First-principles data

monoclinic tricalcium dinitride (space group C2/m), (100) surface, 19.4 Å thick film by HSE06 -> ionization energy 2.9 eV
monoclinic Eu2CN2Cl2 (space group C2/m), (100) surface, 9.4 Å thick film by r2SCAN -> ionization energy 1.8 eV